Computed values

MACE-MPA-0 (machine-learned potential) predicts that Si4CGe3 (Amm2) (+1% uniaxial strain along [010]) has a strain energy of 0.609 meV per atom and a uniaxial stress (+ tensile, − compressive) of 1.062 GPa.

MACE-MPA-0 (machine-learned potential) gives NaCrO2 (C2/m) (-4.5% biaxial strain in the (001) plane, other dimensions held) a strain energy of 52.09 meV per atom and an average in-plane normal stress (+ tensile, − compressive) of -19.25 GPa.

PET-OMAD-S (machine-learned potential) predicts that In2Ga2As3P (P3m1) (+3% biaxial strain in the (10-10) plane) has a strain energy of 15.79 meV per atom and an average in-plane normal stress (+ tensile, − compressive) of 3.285 GPa.

DFT-PBEsol predicts that a sheet of CuSnO2 (-0.75% biaxial strain in its plane) has a strain energy of 1.707 meV per atom and an average in-plane stress σ_2D (+ tensile, − compressive) of -0.901 N/m.

PET-OMat-S (machine-learned potential) predicts that ordered In0.8Al0.2P (Imm2) (-2.4% biaxial strain in the (100) plane, other dimensions held) has a strain energy of 14.51 meV per atom and an average in-plane normal stress (+ tensile, − compressive) of -4.042 GPa.

MACE-MPA-0 (machine-learned potential) predicts that Zr3N2O3 (Cmc21) (-1% biaxial strain in the (100) plane) has a strain energy of 2.132 meV per atom and an average in-plane normal stress (+ tensile, − compressive) of -2.343 GPa.

SevenNet-0 (machine-learned potential) gives W2Mo5N7 (P-6m2) (-0.75% biaxial strain in the (0001) plane) a strain energy of 2.149 meV per atom and an average in-plane normal stress (+ tensile, − compressive) of -4.607 GPa.

GFN1-xTB (tight binding) gives ordered W0.5Mo0.5Se2 (P-6m2) (+3% biaxial strain in the (0001) plane, other dimensions held) a strain energy of 18.69 meV per atom and an average in-plane normal stress (+ tensile, − compressive) of 4.863 GPa.

rigid-ion Morse (force field) predicts that TiSi2O6 (C222) (+2% uniaxial strain along [100], other dimensions held) has a strain energy of 3.352 meV per atom and a uniaxial stress (+ tensile, − compressive) of 3.428 GPa.

PET-OMat-S (machine-learned potential) predicts that a sheet of HfSnS2Te2 (-1.5% uniaxial strain in its plane, at right angles to a shortest lattice vector) has a strain energy of 0.589 meV per atom and a uniaxial stress as force per unit width (positive for tension) of -0.332 N/m.

GFN1-xTB (tight binding) predicts that MoSSe (P-3m1) (-4.5% biaxial strain in the (0001) plane, other dimensions held) (remark: doubtful: it relaxed to a cell whose proportions differ from the given one's by over 8%) has a strain energy of 44.79 meV per atom and an average in-plane normal stress (+ tensile, − compressive) of -9.091 GPa.

PET-OMAD-S+D3(BJ) (machine-learned potential) predicts that MgHg2SeTe2 (P3m1) (+0.75% shear strain between [0001] and [11-20]) has a strain energy of 0.051 meV per atom and a shear stress of 0.072 GPa.